Calculated properties

Pd5B2 (space group C2/c), (201) surface
functional: r2SCAN
work function: 4.8 eV